Q: What does r²SCAN give for Sc₃As₂Se [Immm]?
A: The optical absorption per unit volume of a small spherical particle in water between 400 and 700 nm is 11 μm²/μm³ and the optical absorption per unit volume of a small spherical particle in water between 700 and 1350 nm is 12 μm²/μm³.

Q: What does r²SCAN+rVV10 shifted to the HSE06 gap give for PaBaRb₂Se₄ [P2/m]?
A: The theoretical E_onset − E_g is 0.40 eV, the direct absorption edge (α = 10 μm⁻¹) is 4.33 eV, the linear absorption coefficient (direct transitions, 589 nm) is 0.00 per μm and the ideal solar cell efficiency for a 0.5 μm thick absorber with direct absorption only is 7.4 %.